First-principles data

The As recoil in indium gallium arsenide (InGaAs2) (CuAu-ordered zinc blende structure, bonded to 2 Ga and 2 In, 144-atom cell at 0 K, kicked about 3° off [1-1-1], 66° from pointing at a bonded neighbour, on a line that passes 2.3 Å from the As atom 3.7 Å ahead) was studied in r2SCAN molecular dynamics, where its maximum kinetic energy of any atom other than the PKA at a recoil energy of 6.91 eV equals 0.4 eV, its maximum kinetic energy of any atom other than the PKA at a recoil energy of 8.29 eV equals 0.6 eV, its maximum kinetic energy of any atom other than the PKA at a recoil energy of 9.95 eV equals 0.8 eV, its maximum kinetic energy of any atom other than the PKA at a recoil energy of 10.9 eV equals 0.4 eV and its maximum kinetic energy of any atom other than the PKA at a recoil energy of 11.9 eV equals 0.5 eV.
The P recoil in indium phosphide (InP) (F-43m) (bonded to 4 In, 144-atom cell at 0 K, kicked along [0.75 0.4 1], 54° from pointing at a bonded neighbour, on a line that passes 1.4 Å from the P atom 3.9 Å ahead) was studied in r2SCAN molecular dynamics, where its maximum kinetic energy of any atom other than the PKA at a recoil energy of 6.91 eV equals 0.9 eV, its maximum kinetic energy of any atom other than the PKA at a recoil energy of 8.29 eV equals 1.4 eV, its maximum kinetic energy of any atom other than the PKA at a recoil energy of 9.95 eV equals 1.5 eV, its maximum kinetic energy of any atom other than the PKA at a recoil energy of 11.9 eV equals 0.7 eV, its maximum kinetic energy of any atom other than the PKA at a recoil energy of 13.1 eV equals 1.4 eV and its maximum kinetic energy of any atom other than the PKA at a recoil energy of 14.3 eV equals 1.0 eV.
Within r2SCAN molecular dynamics, the Al recoil in aluminum antimonide (AlSb) (F-43m) (bonded to 4 Sb, 144-atom cell at 0 K, kicked along [1 1 0.17], 28° from pointing at a bonded neighbour, on a line that passes 0.5 Å from the Al atom 4.3 Å ahead) is found to have a maximum kinetic energy of any atom other than the PKA at a recoil energy of 6.91 eV of 1.5 eV, a maximum kinetic energy of any atom other than the PKA at a recoil energy of 8.29 eV of 1.8 eV, a maximum kinetic energy of any atom other than the PKA at a recoil energy of 9.95 eV of 2.1 eV, a maximum kinetic energy of any atom other than the PKA at a recoil energy of 11.9 eV of 2.4 eV, a maximum kinetic energy of any atom other than the PKA at a recoil energy of 14.3 eV of 2.7 eV and a maximum kinetic energy of any atom other than the PKA at a recoil energy of 15.7 eV of 2.9 eV.
Within r2SCAN molecular dynamics, a recoiling Ga atom in GaSb (F-43m) (bonded to 4 Sb, 144-atom cell at 0 K, kicked about 3° off [100], 53° from pointing at a bonded neighbour, on a line that passes 2.0 Å from the Sb atom 4.7 Å ahead) is found to have a maximum kinetic energy of any atom other than the PKA at a recoil energy of 6.91 eV of 1.0 eV, a maximum kinetic energy of any atom other than the PKA at a recoil energy of 8.29 eV of 0.9 eV, a maximum kinetic energy of any atom other than the PKA at a recoil energy of 9.95 eV of 1.0 eV, a maximum kinetic energy of any atom other than the PKA at a recoil energy of 11.9 eV of 0.9 eV, a maximum kinetic energy of any atom other than the PKA at a recoil energy of 13.1 eV of 1.6 eV and a maximum kinetic energy of any atom other than the PKA at a recoil energy of 14.3 eV of 2.4 eV.
Within r2SCAN molecular dynamics, the Al recoil in aluminum nitride (AlN) (P63mc) (wurtzite structure, bonded to 4 N, 192-atom cell at 0 K, kicked along [-0.73 1 -0.27 -0.28], 43° from pointing at a bonded neighbour, on a line that passes 1.0 Å from the N atom 3.5 Å ahead) is found to have a maximum kinetic energy of any atom other than the PKA at a recoil energy of 35.7 eV of 6.6 eV, a maximum kinetic energy of any atom other than the PKA at a recoil energy of 42.8 eV of 9.3 eV, a maximum kinetic energy of any atom other than the PKA at a recoil energy of 51.4 eV of 12.7 eV, a maximum kinetic energy of any atom other than the PKA at a recoil energy of 61.6 eV of 16.5 eV, a maximum kinetic energy of any atom other than the PKA at a recoil energy of 74 eV of 21.0 eV and a maximum kinetic energy of any atom other than the PKA at a recoil energy of 81 eV of 23.5 eV.
The W recoil in tungsten selenide (WSe2) (2H polytype, bonded to 6 Se, 150-atom cell at 0 K, at r2SCAN+rVV10's lattice, kicked about 3° off the line of one of its bonds, away from that neighbour, 42° from pointing at a bonded neighbour, 47° from the c axis, on a line that passes 1.4 Å from the Se atom 3.9 Å ahead) was studied in r2SCAN molecular dynamics, where its maximum kinetic energy of any atom other than the PKA at a recoil energy of 6.91 eV equals 1.2 eV, its maximum kinetic energy of any atom other than the PKA at a recoil energy of 11.9 eV equals 3.8 eV, its maximum kinetic energy of any atom other than the PKA at a recoil energy of 14.3 eV equals 4.5 eV, its maximum kinetic energy of any atom other than the PKA at a recoil energy of 17.2 eV equals 4.6 eV, its maximum kinetic energy of any atom other than the PKA at a recoil energy of 20.6 eV equals 3.9 eV and its maximum kinetic energy of any atom other than the PKA at a recoil energy of 22.6 eV equals 4.2 eV.